Calculated properties

formula, functional, remark, ΔE_diss(0 K) [eV]
gas-phase reaction Ge(O)H₂⁻ → GeH₂ + O⁻, ωB97M-V//ωB97X-D3(BJ), not checked against measurements, 4.01